Computed values

At the r²SCAN+rVV10 level, Cs₂PbGeBr₆ [Fm3̄m, No. 225] shows a DOS effective mass md* of the conduction band of 0.80 m_0, a 300 K effective density of conduction-band states NC of 1.8e+19 per cm³, a splitting between the lowest and second-lowest conduction bands of 0.00 eV, a hole effective mass mh* of 0.12 m_0, a valence band DOS mass of 0.11 m_0 and an effective density of states in the valence band at 300 K of 9.3e+17 per cm³.
According to r2SCAN, Ti4CSb2N [P-3m1] (remark: metallic, and in good metals electrons carry most of the heat) has a κel at 300 K from the Wiedemann–Franz relation of 31 W/m·K, a Pugh ratio (K/G) of 2.44, a longitudinal sound velocity vL of 6.03 km/s, a transverse wave speed cT of 3.10 km/s, a Debye-averaged speed of sound of 3.48 km/s, a Debye temperature θD of 422 K and a minimal lattice thermal conductivity (k_min) of 1.1 W/m·K.
At the r²SCAN shifted to the HSE06 gap level, CuGaZrS₃ [Cmcm, No. 63] shows a n(0) of 3.21, a high-frequency dielectric constant ε∞ of 10.3, a refractive index at a wavelength of 589 nm of 3.65, a long-wavelength birefringence of 0.174, a 589 nm birefringence of 0.501 and a direct optical absorption onset E_onset at 1 μm⁻¹ of 1.51 eV.
At the r²SCAN+rVV10 level, RbLiThS₃ [Cmcm, No. 63] shows a minimum lithium–sulfur bond distance d_min of 2.40 angstrom, a minimum thorium–sulfur bond distance d_min of 2.79 angstrom and a minimum rubidium–sulfur bond distance d_min of 3.36 angstrom.
According to r²SCAN+rVV10, K₄FeP₂S₈ [P1̄, No. 2] has an electric field gradient Vzz at Fe of 4.92 ×10²¹ V/m², a Fe-site field-gradient asymmetry parameter of 0.24, an electric field gradient Vzz at P of 2.23 ×10²¹ V/m² and a P-site field-gradient asymmetry parameter of 0.93.
At the r2SCAN level, distrontium titanate (Sr₂TiO₄) [P2₁/c, No. 14] shows a single-crystal elastic constant C44 of 37.6 GPa, a single-crystal elastic constant C55 of 31.2 GPa, a single-crystal elastic constant C66 of 36.6 GPa, a single-crystal elastic constant C15 of -3.0 GPa, a single-crystal elastic constant C25 of -0.5 GPa and a single-crystal elastic constant C35 of 12.1 GPa.
According to r2SCAN, Gd₂VO₄(AsO₄) [I4̄m2, No. 119] has an average Bader volume per Gd atom of 13.9 Å^3, an average Bader volume per V atom of 7.5 Å^3, an average Bader volume per As atom of 7.7 Å^3 and an average Bader volume per O atom of 15.1 Å^3.
At the r²SCAN+rVV10 level, AgSc₅Se₈ [F4̄3m, No. 216] shows a minimum scandium–selenium bond distance d_min of 2.57 angstrom and a minimum silver–selenium bond distance d_min of 2.59 angstrom.
According to r²SCAN+rVV10, C₂₀H₃₄N₄O₈Pd [P1̄, No. 2] has an average QTAIM charge of N of -0.20 e, an average QTAIM charge of H of 0.02 e, an average QTAIM charge of Pd of 1.00 e, an average QTAIM charge of C of 0.22 e and an average QTAIM charge of O of -0.69 e.
According to r2SCAN, Rb₈Bi₂Se [Immm, No. 71] has a bandgap (r2SCAN, SOC not included) of 0.48 eV.
According to r2SCAN, Na₃PdGa₃O₈ [R3̄m, No. 166] has an ab-plane hole mass of 1.8 m_0.
According to r²SCAN+rVV10, Ga₂AsSe₄ [P4/nnc, No. 126] has a single-crystal elastic constant C11 of 59.6 GPa, a single-crystal elastic constant C12 of 4.3 GPa, a single-crystal elastic constant C13 of 13.8 GPa, a single-crystal elastic constant C33 of 101 GPa, a single-crystal elastic constant C44 of 19.1 GPa and a single-crystal elastic constant C66 of 18.9 GPa.
According to r2SCAN, Eu₂O₂Br [C2/m, No. 12] has a single-crystal elastic constant C11 of 103 GPa, a single-crystal elastic constant C12 of 41.1 GPa, a single-crystal elastic constant C13 of 32.4 GPa, a single-crystal elastic constant C22 of 107 GPa, a single-crystal elastic constant C23 of 36.9 GPa and a single-crystal elastic constant C33 of 80.4 GPa.
According to r2SCAN, Y₅Zr [Amm2, No. 38] has an yttrium 4d occupation number per atom of 2.1, an Y 4d-band center vs. EF (occupied states) of -0.98 eV, a zirconium 4d occupation number per atom of 3.0 and a Zr 4d-band center vs. EF (occupied states) of -0.84 eV.
At the HSE06 level, NaNiUS₃ [Cmcm, No. 63] shows a calculated min. direct gap of 1.54 eV.
At the r²SCAN+rVV10 level, Sc3HfSb4 [Cmmm] shows an interband ε2 at 3 eV of 14 and an interband ε2 at 5 eV of 8.0.
According to r2SCAN, Au5Ga [P21/m] (remark: elastically unstable) has a single-crystal elastic constant C46 of -13.9 GPa.
At the r²SCAN+rVV10 level, RbTaOBr₂Cl₂ [C2, No. 5] shows a Cl NQCC (absolute value) of 18.3 MHz and a maximum chlorine nuclear quadrupole resonance (NQR) frequency of 9.33 MHz.
According to r²SCAN+U, SrCoTeO₆ [C2, No. 5] has a shear modulus of 52.4 GPa, a Young's modulus of elasticity of 136 GPa, a Poisson's ratio of 0.29, a theoretical density of 5.15 g/cm3, an incompressibility K of 102 GPa and a universal anisotropy index A^U of 1.0.
At the r2SCAN level, Y3Co2Ge4 [C2/m] shows a ρ × λ (worst axis) of 210 ×10⁻¹⁶ Ω m².
According to r²SCAN+rVV10 shifted to the HSE06 gap, CsZnCrSe₃ [P2₁/m, No. 11] has a n(0) of 2.56, a high-frequency dielectric constant ε∞ of 6.53, a refractive index at a wavelength of 589 nm of 3.12, a long-wavelength birefringence of 0.237, a 589 nm birefringence of 0.722 and a direct optical absorption onset E_onset at 1 μm⁻¹ of 1.93 eV.
According to r2SCAN, TiNbFe4 [P-3m1] has a log-log slope of magnetic moment versus volume of 1.27 and an incompressibility K of 153 GPa.
According to r2SCAN, AgZn(SO₄)₂ [C2/m, No. 12] has an electric field gradient Vzz at Ag of 12.7 ×10²¹ V/m², an Ag-site field-gradient asymmetry parameter of 0.40, an electric field gradient Vzz at Zn of -2.66 ×10²¹ V/m², a Zn-site field-gradient asymmetry parameter of 0.13, a Zn NQCC (absolute value) of 7.85 MHz and a maximum zinc nuclear quadrupole resonance (NQR) frequency of 2.35 MHz.
According to r²SCAN+U+rVV10, CaInVCl₆ [P312, No. 149] has an average QTAIM charge of Ca of 1.60 e, an average QTAIM charge of In of 0.86 e, an average QTAIM charge of V of 1.79 e and an average QTAIM charge of Cl of -0.71 e.
According to r2SCAN, Cu₂Al₃ [R3̄m, No. 166] has a bare plasma frequency ωpl of 7.12 eV, a root-mean-square Fermi velocity of 9.57 ×10⁵ m/s, a ρ0 × λ of 9.93 ×10⁻¹⁶ Ω m², a smallest principal plasma frequency of 5.49 eV, a largest principal value of ωp of 7.81 eV and a ρλ along the most favorable axis of 8.50 ×10⁻¹⁶ Ω m².
At the r2SCAN level, V₅SiC₂ [I4/mcm, No. 140] shows a density of states at the Fermi energy of 0.39 per eV per atom.
According to r2SCAN, Nb₄CoSi [P4/mcc, No. 124] has an average Bader volume per Nb atom of 16.0 Å^3, an average Bader volume per Co atom of 14.4 Å^3 and an average Bader volume per Si atom of 17.0 Å^3.
At the r²SCAN+rVV10 level, LiHgSCl [R3m, No. 160] shows an electron mass m* in the basal (ab) plane of 0.089 m_0 and an electron effective mass along the c axis of 0.60 m_0.
At the r²SCAN+rVV10 level, Ba₆PtAs₂N [P2₁/c, No. 14] shows an arsenic 4p occupation number per atom of 4.8, an As 4p-band center vs. EF (occupied states) of -2.05 eV, a nitrogen 2p occupation number per atom of 4.7 and a N 2p-band center vs. EF (occupied states) of -1.86 eV.
According to r²SCAN+U, Ba₇Ca₂Mn₃Cr₂O₂₀ [C2/m, No. 12] has a linear pressure coefficient of Eg of -1.5 meV/GPa, a calculated V(dE_g/dV) of 0.15 eV, a calculated direct-gap volume deformation potential aV of 0.14 eV, a log-log slope of magnetic moment versus volume of 0.27 and an incompressibility K of 95.2 GPa.
According to r²SCAN+rVV10 shifted to the HSE06 gap, BiCuSnSe3 [P21/m] has a refractive index (589 nm, nearly ⊥ bc plane) of 5.06, a principal index of refraction at λ = 589 nm with vibration direction 7° from c of 4.90 and a refractive index for 589 nm light polarised parallel to the b-axis of 5.96.
According to r²SCAN+rVV10, C₁₂H₁₆Cl₂O₃S [P1̄, No. 2] has an E(VB) − E(VB−1) of 0.10 eV.